formula	symmetry	method	average electron effective mass [m₀]
C10H8Cl2N2OPb	C2	r2SCAN+rVV10	7.30